Calculated properties

Compound  Space group  System  Functional  Remark  Result  lab value
potassium scandium molybdate(0001) surface  P-3m1  terminated by a half-occupied layer of KO2, with Mo beneath  r2SCAN  -  tensile surface stress τ averaged over in-plane directions -0.2 N/m  -
Bi2O(SO4)2(001) surface  P-1  O-terminated, with O and O beneath, from the bulk band edges  HSE06  -  electron affinity χ 3.42 eV  -
YAsS(010) surface  Pnma  YAsS-terminated, with YAsS beneath  r2SCAN  -  tensile surface stress τ averaged over in-plane directions 0.8 N/m  -
Cu2CdSnTe2S2  Fmm2  point defect V_Cu, at the defect's most favorable μ limit  r²SCAN+rVV10 with HSE06 band edges  -  E_form (E_F at midgap) 0.20 eV  -
Ca2CrNbO6(10-1) surface  P21/c  terminated by 2 O, with O beneath, from the bulk band edges  HSE06  -  electron affinity χ 2.66 eV  -
cesium hexafluorohafnate  P-3m1  point defect Sr_Cs, at the defect's most favorable μ limit  r²SCAN with HSE06 band edges  further charges may be stable  defect formation energy of the +1 charge state for E_F at the valence band edge -5.96 eV; defect formation energy of the 0 charge state for E_F at the valence band edge 1.51 eV  -
cubic perovskite SRO(210) surface  -  SrO-terminated, with RuO2 beneath and, on the other side, RuO2-terminated, with SrO beneath  r2SCAN  -  average surface formation energy 1.33 J m-2; mean surface stress (f_xx + f_yy)/2 (tension positive) -0.2 N/m  -
ordered In1.5Al0.5O3(11-20) surface  R-3  terminated by a half-occupied layer of O, with In and 2 O beneath, from the bulk band edges  HSE06  -  VBM depth below vacuum 7.55 eV  -
Ca4YS5(101) surface  I4/mmm  terminated by a half-occupied layer of Ca, with S, Ca, S, Ca, S and Ca beneath  r2SCAN  -  work function 2.78 eV  -
monoclinic hafnium oxide  -  (Li_i–S_O) defect complex  HSE06  a level of S_O–Li_i may be missing  E(+3/+1) - E_VBM 1.86 eV; E_CBM - E(+3/+1) 3.83 eV  -
SrMg2NiF8(110) surface  Cmmm  terminated by a half-occupied layer of Mg, with F beneath  r²SCAN+U  -  magnetization integrated within the sphere around each topmost Ni atom 1.73 Bohr magnetons  -
Lu(SH)S  Cmc21  -  HSE06  -  calculated E_g (monolayer) 3.24 eV  -
NixCu1−xNb2O6 (x = 0.25)  Pbcn  disordered solid solution  HSE06  -  calculated band gap E_g 3.45 eV  -
dichromium nitride  P-31m  Co at infinite dilution  r2SCAN  it replaces Cr  solution enthalpy at the solid solubility limit 0.84 eV; misfit volume ΔV -0.6 Å³ per solute atom; impurity magnetic moment 1.5 Bohr magnetons  -
Ca5Pd2In(001) surface  I4/mcm  terminated by a half-occupied layer of In, with 2 Ca beneath  r2SCAN  -  surface energy 0.73 J m-2  -
BaPd2As2  P4/mmm  neutral Pd vacancy, Pd-rich  r2SCAN  -  unrelaxed formation energy E_f 0.94 eV; net moment change 0.0 Bohr magnetons  -
YPdGe(010) surface  Imm2  Pd-terminated, with Ge beneath  r2SCAN  -  work function 4.79 eV  -
(MoxCo1−x)2B (x = 0.75)  I4/mcm  disordered solid solution  r2SCAN  -  average sphere-integrated spin moment magnitude per Co atom 1.36 Bohr magnetons  -
beta-magnesium pyrovanadate  -  -  r2SCAN  -  formation energy from the elements -2.77 eV per atom  formation enthalpy -2835.9 kJ/mol (triclinic, 298 K)
wolframite-type magnesium molybdate  -  point defect V_Mo  HSE06  -  E(+4/+3) - E_VBM 0.31 eV; E_CBM - E(+4/+3) 3.63 eV; E(-2/-3) - E_VBM 3.28 eV; E_CBM - E(-2/-3) 0.67 eV  -
sapphire (alumina)  -  (N_O–N_O) defect complex  HSE06  N_O–N_O(+4) may not be converged; the host may rearrange around N_O–N_O(+4); N_O(+4) may not be converged  association energy (> 0 is attractive) for p-type limit, E_F = E_v -0.04 eV  -
indium phosphide  -  interstitial vanadium diffusion, zinc-blende, 3+ charge state, unpaired electrons: 2  r2SCAN  The program warned of excitonic_instability at the lowest form or on the highest hop, so an electronic state may not be the lowest  migration energy barrier for 3D percolation 1.23 eV  -
low quartz (silica)  -  (Li_i–Hf_Si) defect complex  HSE06  -  association energy (> 0 is attractive) for Hf_Si^0 + Li_i^+1 → (Hf_Si-Li_i)^+1 0.10 eV  -
Y2Be2GeO7  P-421m  (100) surface, ending in O over Y  r2SCAN  -  energy of occupied surface states above the valence band maximum 0.29 eV; empty surface state depth below E_C 0.31 eV; tensile surface stress τ averaged over in-plane directions -1.7 N/m  -
Sr2HfS4  Pbam  (021) surface, ending in half a plane of S over half a plane of S and Sr, from the bulk band edges  HSE06  -  electron affinity χ 3.29 eV  -
YO(NO3)  Aem2  -  r²SCAN+rVV10  -  monolayer thickness between outermost atomic centers 8.76 Å; bulk layer spacing d 9.51 Å; shortest interatomic distance between layers 2.86 Å  -
barium zirconate  R-3c  point defect V_Zr  r²SCAN with HSE06 band edges  -  E(+1/0) - E_VBM 1.33 eV; E_CBM - E(+1/0) 3.37 eV; E(0/-4) - E_VBM 1.40 eV; E_CBM - E(0/-4) 3.30 eV  -
Cu2CdSnTeSe3  Cm  F on Se's site, site 2a at 0.88 0 0.77, in the growth that favours it most  r²SCAN+rVV10 with HSE06 band edges  -  E_form (E_F at midgap) 1.30 eV  -
diamond-cubic germanium  -  (N_Ge–Bi_Ge) defect complex  HSE06  -  association energy (> 0 is attractive) for p-type limit, E_F = E_v 0.71 eV; association energy (> 0 is attractive) for E_F = E_v + E_g/2 1.39 eV; association energy (> 0 is attractive) for n-type limit, E_F = E_c 1.40 eV; association energy (> 0 is attractive) for neutral defects 1.77 eV  -
Sr4RhO6(11-20) surface  R-3c  terminated by 2 Sr, with 2 O beneath  r2SCAN  -  outward relaxation of surface Sr atoms relative to the slab center -0.26 Å  -
tetragonal silver indium selenide  -  point defect Ag_In  r²SCAN+rVV10 with HSE06 band edges  further charges may be stable  number of unpaired electrons in the 0 charge state 2; number of unpaired electrons in the -1 charge state 1  -
LuVxRh1−xO3 (x = 0.75)  Pnma  disordered solid solution  r²SCAN+U  -  average sphere-integrated spin moment magnitude per V atom 1.50 Bohr magnetons; average sphere-integrated spin moment magnitude per Rh atom 0.07 Bohr magnetons  -